Computed values

AgS2TaO7 (Cmcm) by rev-vdW-DF2 → strong-absorption edge at α = 10 × 10⁴ cm⁻¹ 3.791 eV, reflectance at 589 nm 14.72 %, real part of the complex refractive index at 589 nm 2.245, extinction coefficient κ (λ = 589 nm) 0.001, real part of the complex refractive index at 193 nm 1.700, extinction coefficient κ (λ = 193 nm) 1.179
Ti4CrPt3 (P4/mmm) by PET-OMat-S (machine-learned potential) → min. optical phonon freq. at Γ (imag. as negative) 49.56 cm-1
GaAlN2 (#156), P3m1 order with 25% unlike pairs by r2SCAN → unit cell dimension a 3.146 Å, cell parameter along the c axis 20.36 Å, mass per unit volume 4.745 g/cc, mean NN distance 1.908 Å
MgPtPd2 (#123) by PBEsol → average DOS within approximately ±0.2 eV of the Fermi level 0.998 states/eV per atom, mean Fermi speed 3.729 10⁵ m/s, Hill-averaged shear modulus G_H 60.53 GPa, modulus of elasticity (Hill average) 162.4 GPa, elastic stiffness constant C11 216.7 GPa, elastic stiffness constant C12 138.3 GPa
UO2H2 (#166) by r2SCAN+D3(BJ) → mass per unit volume 6.111 g/cc, mean NN distance 1.957 Å, unit cell dimension a 3.938 Å, cell parameter along the c axis 16.52 Å, average nearest-neighbor distance at the 6-coordinate H site 2.273 Å
Pd5Cu4 (#139), +2% biaxial strain in the (100) plane by LDA → average DOS within approximately ±0.2 eV of the Fermi level 0.784 states/eV per atom
B2 ruthenium aluminide (#221) by OFR2 → average DOS within approximately ±0.2 eV of the Fermi level 0.776 states/eV per atom, mean Fermi speed 5.664 10⁵ m/s
potassium peroxide (#64), -1.5% uniaxial strain along [100] by HSE06 → calculated band gap 4.0 eV